DFT-r2SCAN predicts that interstitial Ar in B-Nb2O5 (C2/c) has a Bader charge of the Ar atom (defect charge +4) of 0.01 e and a Bader charge of the Ar atom (defect charge 0) of -0.01 e.
DFT-r2SCAN gives an interstitial argon atom in α-quartz germania a Bader charge of the Ar atom (defect charge 0) of -0.02 e.
DFT-r2SCAN gives an interstitial argon atom in ordered Hf0.5Zr0.5O2 (P2_1) (ordered alloy) (remark: the guest may have taken a host atom's site) a Bader charge of the Ar atom (defect charge +2) of -0.03 e.
DFT-r2SCAN predicts that interstitial Ar in MgZn3Se4 (P-43m) (an ordered alloy) has a Bader charge of the Ar atom (defect charge 0) of -0.14 e.